First-principles data

InGa5Se6, sheet | revPBE (remark: doubtful) | E_vac − E_CBM: 3.42 eV
ScTaO₄ (scandium tantalate) in Cmmm, orthorhombic, (100)-oriented surface, film thickness 6.7 Å | PBE | E_vac − E_CBM: 5.60 eV
ZnSiN2 in P3m1, (11-20) surface, 6.1 Å film | HSE06@PBE | E_vac − E_CBM: 3.66 eV
CdI2-type MgI2 in P-3m1, sheet, 1 layer | LDA | E_vac − E_CBM: 2.74 eV
GeSb₂Te₄ (GST124) in R3m, rhombohedral, free-standing 2D crystal, thickness 1 layer | rev-vdW-DF2 (remark: doubtful) | E_vac − E_CBM: 4.93 eV
GeSn₂N₄ in P2₁/m, monoclinic, (010)-oriented surface, film thickness 6.6 Å | r²SCAN | E_vac − E_CBM: 5.37 eV
β-Si3N4 in P63/m, (0001) surface, 7.3 Å film | optB88-vdW | E_vac − E_CBM: 4.05 eV; vs measured: Si3N4 (amorphous): electron affinity = 2.1 eV
alpha-quartz silica in P3₂21, trigonal, (0001)-oriented surface, film thickness 9.1 Å | r2SCAN+D3(BJ) | E_vac − E_CBM: 4.29 eV; vs measured: SiO2 (amorphous): electron affinity = 0.9 eV (298 K)
HfSiO₄ (hafnium silicate) in F4̄3m, cubic, (110)-oriented surface, film thickness 8.7 Å | PBEsol | E_vac − E_CBM: 5.02 eV
ordered GaSe₀.₅S₀.₅ in R3m, rhombohedral, free-standing 2D crystal, 3-layer | LDA (remark: doubtful) | E_vac − E_CBM: 3.77 eV
ZrSnS₄ in P2/m, monoclinic, free-standing 2D crystal, thickness 1 layer | HSE06 | E_vac − E_CBM: 6.05 eV
ordered GeS₀.₅Se₀.₅ in Pmc2₁, orthorhombic, free-standing 2D crystal, thickness 1 layer | rev-vdW-DF2 | E_vac − E_CBM: 3.48 eV
chalcostibite copper antimony disulfide, (100)-oriented surface, film thickness 9.2 Å | PBE | E_vac − E_CBM: 4.16 eV; vs measured: CuSbS2 (Pnma): electron affinity = 3.43 eV (XPS)
BiSbI₆ in P312, trigonal, free-standing 2D crystal, 3-layer | PBE+D3(BJ) | E_vac − E_CBM: 4.03 eV
AgGaSeTe in Cc, monoclinic, (010)-oriented surface, film thickness 4.3 Å | HSE06@PBE | E_vac − E_CBM: 3.45 eV
GaTe, sheet | SCAN | E_vac − E_CBM: 4.00 eV